Simulation summary

Task: estimate the HISS result for O-deficient site (V_O) with added N close to the a-HfO<sub>2</sub>/a-InGaZn<sub>4</sub>O<sub>7</sub> interface (z = 0.6 Å into amorphous InGaZn<sub>4</sub>O<sub>7</sub>, with z = 0 at interface 1) (remark: one site in one model; not checked against measurements).
Answer: nitrogen binding energy (positive when bound, relative to the free atom) for a charge-conserving reaction at q = +1 3.90 eV and nitrogen binding energy (positive when bound, relative to the free atom) for a charge-conserving reaction at q = 0 4.90 eV

Q: What does DFT (r2SCAN) give for O-deficient site (V_O) with added N close to the a-HfO<sub>2</sub>/a-In<sub>3</sub>GaZn<sub>2</sub>O<sub>8</sub> interface (z = 0.5 Å into amorphous In<sub>3</sub>GaZn<sub>2</sub>O<sub>8</sub>, with z = 0 at interface 1) (remark: one site in one model; includes a wider rearrangement of the stack; not checked against measurements)?
A: The nitrogen binding energy (positive when bound, relative to the free atom) for E<sub>F</sub> at the bottom of the conduction band of amorphous In<sub>3</sub>GaZn<sub>2</sub>O<sub>8</sub> is 3.91 eV.

Task: estimate the DFT (r2SCAN) result for O-deficient site (V_O) with added N close to the a-Al<sub>2</sub>O<sub>3</sub>/a-InGa<sub>3</sub>Zn<sub>2</sub>O<sub>8</sub> interface (z = 4.9 Å into amorphous InGa<sub>3</sub>Zn<sub>2</sub>O<sub>8</sub>, with z = 0 at interface 1) (remark: one site in one model; not checked against measurements).
Answer: nitrogen binding energy (positive when bound, relative to the free atom) for a charge-conserving reaction at q = +1 3.35 eV and nitrogen binding energy (positive when bound, relative to the free atom) for a charge-conserving reaction at q = 0 4.17 eV

Task: estimate the HISS result for model 2 of the a-SiO<sub>2</sub>/a-InGaZnO<sub>4</sub> interface with a nearby O vacancy and added N (z = 0.5 Å into amorphous InGaZnO<sub>4</sub>, with z = 0 at interface 2) (remark: one site in one model; the defect moves or rebonds away from this site; a lower structure may be missing; not checked against measurements).
Answer: nitrogen binding energy (positive when bound, relative to the free atom) for E<sub>F</sub> at the bottom of the conduction band of amorphous InGaZnO<sub>4</sub> 6.10 eV

Q: What does DFT (r2SCAN) give for a near-interfacial (V_O + N) defect in the a-Al<sub>2</sub>O<sub>3</sub>/bixbyite In<sub>2</sub>O<sub>3</sub>(001) heterostructure (z = 0.1 Å into amorphous Al<sub>2</sub>O<sub>3</sub>, with z = 0 at interface 1) (remark: one site in one model; a nearby site is lower; a lower state of another sort isn't counted; a lower structure may be missing; includes a wider rearrangement of the stack; not checked against measurements)?
A: The nitrogen binding energy (positive when bound, relative to the free atom) for a charge-conserving reaction at q = +2 is 3.34 eV, the binding energy E<sub>B</sub> of N (free-atom reference, ε<sub>F</sub> = E<sub>VBM</sub> of cubic bixbyite In<sub>2</sub>O<sub>3</sub>, positive for exothermic binding) is 4.05 eV and the binding energy with respect to free atomic nitrogen for a mid-gap Fermi level in bixbyite-type In<sub>2</sub>O<sub>3</sub> (positive means favourable) is 3.34 eV.

Task: estimate the DFT (r2SCAN) result for an O vacancy with added N near the interface of amorphous Al2O3 on amorphous InGaZn4O7 (0.2 Å into the amorphous InGaZn4O7 from interface 2) (remark: one site in one model; a lower structure may be missing; includes a wider rearrangement of the stack; not checked against measurements).
Answer: nitrogen binding energy (positive when bound, relative to the free atom) for E<sub>F</sub> at the top of the valence band of amorphous InGaZn<sub>4</sub>O<sub>7</sub> 3.12 eV

Q: What does DFT (r2SCAN) give for an O vacancy with added N near the interface of amorphous Al2O3 on amorphous InGaZnO4 (2.4 Å into the amorphous InGaZnO4 from interface 1) (remark: one site in one model; a nearby site is lower; a lower state of another sort isn't counted; a lower structure may be missing; includes a wider rearrangement of the stack; not checked against measurements)?
A: The nitrogen binding energy (positive when bound, relative to the free atom) for a charge-conserving reaction at q = +2 is 2.60 eV.

Task: estimate the DFT (r2SCAN) result for an O vacancy with added N near the interface of amorphous HfO2 on amorphous InGa3Zn2O8 (1.0 Å into the amorphous HfO2 from interface 1) (remark: one site in one model; includes a wider rearrangement of the stack; a lower structure may be missing; not checked against measurements).
Answer: nitrogen binding energy (positive when bound, relative to the free atom) for a charge-conserving reaction at q = +2 1.97 eV, nitrogen binding energy (positive when bound, relative to the free atom) for E<sub>F</sub> at the top of the valence band of amorphous InGa<sub>3</sub>Zn<sub>2</sub>O<sub>8</sub> 4.94 eV, N binding energy with E<sub>F</sub> at midgap of a-InGa<sub>3</sub>Zn<sub>2</sub>O<sub>8</sub> (free-atom reference, positive = bound) 3.23 eV and nitrogen binding energy (positive when bound, relative to the free atom) for E<sub>F</sub> at the bottom of the conduction band of amorphous InGa<sub>3</sub>Zn<sub>2</sub>O<sub>8</sub> 2.92 eV